Calculated properties

We ran PET-OMat-S (machine-learned potential) on Sr2AuIn3 (space group Cm) (remark: without LO-TO splitting) and found that its ω$_{max}$(Γ) is 142 cm-1.

We ran GGA-PBEsol on Ga$_{2}$AlAsSb$_{2}$ (space group I$\bar{4}$m2, No. 119) (-3% axial strain in the [110] direction) (remark: without LO-TO splitting) and found that its ω$_{max}$(Γ) is 288 cm-1.

We ran HSE on BaMgCu2 (space group R-3m) (remark: without LO-TO splitting) and found that its ω$_{max}$(Γ) is 259 cm-1.

We ran GGA-PBEsol on the cesium scandium gallium telluride Cs$_{2}$ScGaTe$_{4}$ (space group C2, No. 5) (remark: without LO-TO splitting) and found that its ω$_{max}$(Γ) is 273 cm-1.

When intermetallic Zr$_{2}$Co (space group I4/mmm, No. 139) (at the lattice parameters of Ti$_{2}$Co) is calculated with r²SCAN (remark: without LO-TO splitting), the ω$_{max}$(Γ) is 296 cm-1.

When ordered Al₀.₂₅In₀.₂₅Ga₀.₅As₀.₇₅Sb₀.₂₅ (space group No. 38) (+1.5% (001) biaxial strain) is calculated with PET-MAD-S 1.6 (machine-learned potential) (remark: without LO-TO splitting), the ω$_{max}$(Γ) is 315 cm-1.

When V3Cu2 (space group I4/mmm) is calculated with PET-MAD-S 1.6 (machine-learned potential) (remark: without LO-TO splitting), the ω$_{max}$(Γ) is 318 cm-1.

When Ga$_{3}$PAsBi (space group Imm2, No. 44) is calculated with GGA-PBEsol (remark: without LO-TO splitting), the ω$_{max}$(Γ) is 319 cm-1.